Simulation summary

transition-state theory with Eckart tunneling on ωB97M-V//ωB97X-D3(BJ) predicts that the gas-phase ligand-exchange pathway from Ir(acac)(CO)₂ + BH₃ to IrH(CO)₂ + BH₂OC(CH₃)(CHC(CH₃)(O)) (acac: acetylacetonate) (remark: not checked against measurements; overstated, as the saddle lies below the reactants) has a log10 of the high-pressure-limit rate constant (cm³ molecule⁻¹ s⁻¹) at 100 °C of -10.7, a log10 of the high-pressure-limit rate constant (cm³ molecule⁻¹ s⁻¹) at 200 °C of -11.3, a log10 of the high-pressure-limit rate constant (cm³ molecule⁻¹ s⁻¹) at 300 °C of -11.6 and a log10 of the high-pressure-limit rate constant (cm³ molecule⁻¹ s⁻¹) at 400 °C of -11.8.

transition-state theory with Eckart tunneling on PW6B95-D3(BJ)//ωB97X-D3(BJ) predicts that MoF₆ + Zn(C₂H₅)₂ → Mo(C₂H₅)F₅ + Zn(C₂H₅)F (gas-phase ligand exchange) (remark: not checked against measurements) has a log10 of the high-pressure-limit rate constant (cm³ molecule⁻¹ s⁻¹) at 100 °C of -18.7, a log10 of the high-pressure-limit rate constant (cm³ molecule⁻¹ s⁻¹) at 200 °C of -18.0, a log10 of the high-pressure-limit rate constant (cm³ molecule⁻¹ s⁻¹) at 300 °C of -17.5 and a log10 of the high-pressure-limit rate constant (cm³ molecule⁻¹ s⁻¹) at 400 °C of -17.2.

transition-state theory with Eckart tunneling on r2SCAN-D4//ωB97X-D3(BJ) predicts that the gas-phase reaction H2O + cyclo[OSiH2OSiH2OSiH2OSiH2] → HOSiH2OSiH2OSiH2OSiH2OH (second reactant: a molecular model of a siloxane ring of four Si; surface modeled: silica) (remark: not checked against measurements) has a log10 of the high-pressure-limit rate constant (cm³ molecule⁻¹ s⁻¹) at 100 °C of -27.7, a log10 of the high-pressure-limit rate constant (cm³ molecule⁻¹ s⁻¹) at 200 °C of -24.7, a log10 of the high-pressure-limit rate constant (cm³ molecule⁻¹ s⁻¹) at 300 °C of -22.7 and a log10 of the high-pressure-limit rate constant (cm³ molecule⁻¹ s⁻¹) at 400 °C of -21.2.

transition-state theory with Eckart tunneling on PBE0-D3(BJ)//ωB97X-D3(BJ) gives the gas-phase reaction Si(CH3)3(N(CH3)2) + Si(O)(OSiH3)3 → Si(CH2)(CH3)2(N(CH3)2) + Si(OH)(OSiH3)3 (second reactant: a molecular model of a non-bridging oxygen, which is an Si-O radical; surface modeled: silica) (remark: not checked against measurements; overstated, as the saddle lies below the reactants) a log10 of the high-pressure-limit rate constant (cm³ molecule⁻¹ s⁻¹) at 100 °C of -13.4, a log10 of the high-pressure-limit rate constant (cm³ molecule⁻¹ s⁻¹) at 200 °C of -14.4, a log10 of the high-pressure-limit rate constant (cm³ molecule⁻¹ s⁻¹) at 300 °C of -14.9 and a log10 of the high-pressure-limit rate constant (cm³ molecule⁻¹ s⁻¹) at 400 °C of -15.3.